Simulation summary

| Formula | Symmetry | System | Method | Remark | ⁷⁵As isotropic hfcc [MHz] | b(⁷⁵As) (anisotropic hf term, A∥ = a + 2b) [MHz] |
|---|---|---|---|---|---|---|
| zinc-blende GaAs | F-43m | interstitial H, charge 0, spin 1/2, about C3v symmetry, nucleus: As with 4 Ga at 2.44 to 2.45 Å, 8.54 Å from the atom with the most spin, mean of 3 alike | r2SCAN on HSE06 geometries | this charge is never the stable one; the isotropic part lacks core polarization; in a test radical the isotropic part was over 25% off the all-electron value | 50.9 | 3.10 |